DFT results

Compound & System & Functional & Remark & Result \\
\hline
CH3C adsorbed on Mo/N-terminated β-Mo2N(001) & - & r²SCAN+rVV10//rev-vdW-DF2 & the same calculation in rev-vdW-DF2 missed its lab check & ΔE$_{f}$ [CH$_{4}$(g)/H$_{2}$(g) reference] 1.09 eV \\
SiFN(CH$_{3}$)$_{2}$ on Si-terminated tetragonal MoSi$_{2}$(112) & - & rev-vdW-DF2 & this method missed its lab check; the surface itself rearranges & formation energy relative to CH$_{4}$(g), NH$_{3}$(g), SiH$_{4}$(g), HF(g) and H$_{2}$(g) -0.81 eV \\
molecular O$_{2}$ interstitial defect in low-density a-InGaZnO$_{4}$ (5.24 g/cc) & at a void-edge site hosting molecular O$_{2}$ (S = 1) at q = 0, neither O coordinated to a metal, E$_{F}$ = E$_{C}$, O$_{2}$ gas reference & HISS & a learned potential made the glass; not checked against measurements, and a related check on crystals missed; without dispersion; one site in one model & formation energy in charge state 0 0.04 eV \\
CHCHCHCHCCH adsorbed on Mo(111) & - & RPBE//rev-vdW-DF2 & the same calculation in rev-vdW-DF2 missed its lab check & ΔE$_{f}$ [CH$_{4}$(g)/H$_{2}$(g) reference] 6.82 eV \\
Ru(0001) with adsorbed CH$_{3}$C(C)CHCCH$_{3}$ & - & rev-vdW-DF2 & this method missed its lab check & ΔE$_{f}$ [CH$_{4}$(g)/H$_{2}$(g) reference] 4.02 eV \\
Ir(211) with adsorbed Ir(C$_{2}$H$_{4}$)$_{2}$ & - & rev-vdW-DF2 & this method missed its lab check & formation energy with Ir(s), CH$_{4}$(g) and H$_{2}$(g) as reference states 1.91 eV \\
cyclo-CH$_{2}$CH$_{2}$CH$_{2}$CH$_{2}$CH$_{2}$CH adsorbed on Rh(111) & - & rev-vdW-DF2 & this method missed its lab check & ΔE$_{f}$ [CH$_{4}$(g)/H$_{2}$(g) reference] 3.64 eV \\
near-interface O vacancy in Al$_{2}$O$_{3}$/GaN(0001) & interface 1, GaN (0001) (Ga face)/amorphous Al$_{2}$O$_{3}$, d = 2.7 Å into the Al$_{2}$O$_{3}$, site bonded to 3 Al atoms, Fermi level at the VBM of GaN, against O$_{2}$ molecules & r2SCAN meta-GGA & one site in one model; the carrier is trapped on other atoms nearby; not converged with the cell's size; not checked against measurements & defect formation energy in charge state +1 4.19 eV \\
Cu(111) with adsorbed CHCHO & - & rev-vdW-DF2 & this method missed its lab check & energy of formation from CH$_{4}$(g), H$_{2}$O(g) and H$_{2}$(g) 3.15 eV \\
W((CH3)3CN)(N(CH3)2)2 adsorbed on W(110) & - & rev-vdW-DF2 & this method missed its lab check & formation energy taking W(s), CH$_{4}$(g), NH$_{3}$(g) and H$_{2}$(g) as the reference states 3.28 eV \\